{"compound": "K2Tl2SeS", "space_group": "Pmc21", "system": "1 + 1 superlattice", "method": "r2SCAN meta-GGA", "average bond length from Se to its 7 closest atoms [angstrom]": 3.195}